DFT results

1. CdHg3Se2Te2 (Pmm2, no. 25), lattice parameters set to Hg3ZnSe2Te2 values: hybrid DFT (HSE06) calculated band-gap energy 0.30 eV
2. AlGa2O7P (Cm, no. 8): hybrid DFT (HSE06) calculated band-gap energy 6.02 eV
3. GeMg2O4 (Fd-3m, no. 227), P = 9 GPa: WC calculated band-gap energy 3.47 eV; vs experiment: GeMg2O4 (spinel, Fd-3m): optical gap 5.1 eV (film, spectroscopic ellipsometry)
4. YCuSe2 (P2/m), on the lattice of YCuS2: hybrid DFT (HSE06) calculated band-gap energy 1.15 eV